First-principles data

At the DFT-r2SCAN level, cryolite-type Na<sub>3</sub>CuF<sub>6</sub> shows a net spin moment of 0.20 μB per atom. According to r2SCAN+U, the europium manganese oxide EuMn<sub>2</sub>O<sub>3</sub> (space group P-3m1) has a ħω_p of 0.96 eV, a Fermi-surface rms average of v<sub>F</sub> of 1.40 ×10⁵ m/s, an electrical resistivity times electron MFP of 112 ×10⁻¹⁶ Ω m², a smallest principal plasma frequency of 0.00 eV, a highest plasma frequency ω<sub>p</sub> in any direction of 1.17 eV and an electrical resistivity times electron mean free path (ρ·λ) for transport along the best axis of 75.0 ×10⁻¹⁶ Ω m². At the DFT-r2SCAN level, Pt<sub>7</sub>Sn intermetallic (space group Fm-3m) shows a N(E<sub>F</sub>) including spin-orbit coupling of 1.08 per eV per atom. At the r2SCAN+rVV10 shifted to the HSE06 gap level, Ba2MgAsP (space group Cmc21) shows a calculated onset energy in excess of the band gap E<sub>g</sub> of 0.25 eV, a direct absorption edge (α = 10 μm⁻¹) of 2.39 eV, an α at 589 nm (direct transitions only) of 3.9 per μm and an ideal solar cell efficiency for a 0.5 μm thick absorber with direct absorption only of 20.9 %. According to r2SCAN+rVV10, C<sub>4</sub>H<sub>12</sub>I<sub>3</sub>O<sub>2</sub>S<sub>2</sub>Tl (space group C2/c) has an EFG V<sub>zz</sub> (Tl) of 22.1 ×10²¹ V/m², a η of the EFG at Tl of 0.13, an EFG V<sub>zz</sub> (O) of 16.4 ×10²¹ V/m², a η of the EFG at O of 0.13, an unsigned quadrupole coupling constant (QCC) of O of 10.1 MHz and a max. NQR freq. (O) of 3.03 MHz. According to DFT-r2SCAN, the titanium molybdenum manganese boride TiMo<sub>3</sub>Mn<sub>2</sub>B<sub>4</sub> (space group Amm2) has an unsigned quadrupole coupling constant (QCC) of Mn of 8.62 MHz and a max. NQR freq. (Mn) of 2.50 MHz. According to DFT-r2SCAN, NiAu2Zn5 (space group I4/mmm) has a volume-specific absorption cross-section σ<sub>abs</sub>/V of a small sphere in H₂O (400–700 nm) of 16 μm²/μm³ and a volume-specific absorption cross-section σ<sub>abs</sub>/V of a small sphere in H₂O (700–1350 nm) of 3.5 μm²/μm³. At the r2SCAN+rVV10 level, the potassium calcium actinium bromide KCaAcBr<sub>6</sub> (space group P-31c) shows an EFG V<sub>zz</sub> (K) of 0.35 ×10²¹ V/m², a η of the EFG at K of 0.00, an unsigned quadrupole coupling constant (QCC) of K of 0.515 MHz, a max. NQR freq. (K) of 0.258 MHz, an EFG V<sub>zz</sub> (Ca) of 0.067 ×10²¹ V/m² and a η of the EFG at Ca of 0.00. At the r2SCAN+U level, MgTiO(BO<sub>3</sub>) (space group P2<sub>1</sub>/c) shows a net spin moment of 0.00 μB per atom. At the r2SCAN+rVV10 level, RbKNaBi intermetallic (space group P6<sub>3</sub>mc) shows an electron density-of-states effective mass of 0.10 m_0, a N<sub>c</sub> at room temperature of 8.4e+17 per cm³, an energy separation to the next conduction band of 1.68 eV, a hole mass of 1.8 m_0, a m<sub>h</sub>* (DOS) of 3.0 m_0 and a N<sub>v</sub> at room temperature of 1.3e+20 per cm³. At the r2SCAN+rVV10 level, Cs2BeCrSe4 (space group Fddd) shows an E<sub>form</sub> of -1.07 eV per atom. According to DFT-r2SCAN, PdIn8Sn2 (space group C2/m) has a lightness (L*) of 92, an a* of 0.00, a yellowness (b*) of 0.00 and a CIE 1976 a,b chroma of 0.00. According to r2SCAN+rVV10, the cesium thulium cobalt sulfide CsTmCoS<sub>3</sub> (space group Cmcm) has a ⟨q<sub>Bader</sub>⟩(Cs) of 0.82 e, a ⟨q<sub>Bader</sub>⟩(Tm) of 1.95 e, a ⟨q<sub>Bader</sub>⟩(Co) of 0.83 e and a ⟨q<sub>Bader</sub>⟩(S) of -1.20 e. According to r2SCAN+U, Pu<sub>7</sub>GeCl<sub>12</sub> (space group R-3) has a volume of 33.2 A^3/atom. According to DFT-r2SCAN, the yttrium palladium germanide Y<sub>2</sub>Pd<sub>3</sub>Ge<sub>4</sub> (space group Cmce) has a 4p-projected electron count per Ge site in the occupied bands of 2.8 and a DOS-weighted average of E − E<sub>F</sub> over occupied Ge 4p states of -3.31 eV. According to DFT-r2SCAN, Sr3Mg8Zn3 (space group Immm) has a ⟨q<sub>Bader</sub>⟩(Sr) of 1.28 e, a ⟨q<sub>Bader</sub>⟩(Mg) of 0.48 e and a ⟨q<sub>Bader</sub>⟩(Zn) of -2.56 e.